DFT results

TiGaCl6, neutral Ti vacancy in a sheet, 32-atom cell, from the pure elements; DFT (PBEsol) (remark: doubtful: it includes the strain energy of another functional's geometry); formation energy 3.70 eV
Ag3Pd (space group Pm-3m), neutral vacant Pd site, 32-atom cell, Ag-rich growth conditions; DFT (PBEsol) (remark: doubtful: it includes the strain energy of another functional's geometry); formation energy 1.32 eV